According to r²SCAN, the Y-Mg-Cu compound Y₂MgCu₉ in R3̄m, #166 has a density of electronic states at ε_F of 0.48 per eV per atom. At the r²SCAN level, the barium bismuth zirconium oxide Ba₃BiZr₂O₉ in P3̄m1, #164 shows a density of electronic states at ε_F of 0.026 per eV per atom. At the r²SCAN level, the Nb-W compound NbW in Cmmm, #65 shows a density of electronic states at ε_F of 0.60 per eV per atom. According to r²SCAN, FeRuIr2 in P4/mmm has a density of electronic states at ε_F of 0.69 per eV per atom. At the r²SCAN level, MnIn2Cr2S6 in C2/m shows a density of electronic states at ε_F of 0.11 per eV per atom. At the r²SCAN level, the Sc-Ni-Rh compound Sc₄NiRh in C2/c, #15 shows a density of electronic states at ε_F of 0.94 per eV per atom. At the r²SCAN level, B2 LuIr shows a density of electronic states at ε_F of 0.31 per eV per atom. At the r²SCAN level, Sc5Ni2Cu in I4/mcm shows a density of electronic states at ε_F of 0.90 per eV per atom.